[ωB97X-D3(BJ)] gaseous CrCpF⁻, sextet, anion of: (cyclopentadienyl)fluorochromium: Hirshfeld charge on the Cr atom = 0.11 e, Hirshfeld charge on the cyclopentadienyl ligand = -0.62 e, Hirshfeld charge on the F atom = -0.49 e, Hirshfeld spin population on the Cr atom = 4.63, Hirshfeld spin population on the cyclopentadienyl ligand = 0.29, Hirshfeld spin population on the F atom = 0.08
[ωB97X-D3(BJ)] gaseous Cr(CO)4(NMe3)⁻, doublet, anion of: tetracarbonyl(trimethylamine)chromium: Hirshfeld charge on the Cr atom = 0.14 e, least positive Hirshfeld charge on one carbonyl ligand = -0.33 e, most positive Hirshfeld charge on one carbonyl ligand = -0.30 e, Hirshfeld charge on the trimethylamine ligand = 0.10 e, Hirshfeld spin population on the Cr atom = 0.49, lowest Hirshfeld spin population on one carbonyl ligand = -0.01